{"formula": "zinc-blende Ge0.5Si0.5", "sg": "F-43m", "case": "N in an interstitial position, ordered model, charge +1", "xc": "r²SCAN", "remark": "rough, as its electronic state depends on the k-points", "minimum principal value of the onsite force-constant tensor Φii of the nitrogen atom [eV/Å²]": 2.8, "on-site force constant of N along the intermediate principal axis [eV/Å²]": 22.3, "on-site spring constant k_max of nitrogen in the direction of greatest stiffness [eV/Å²]": 31.3}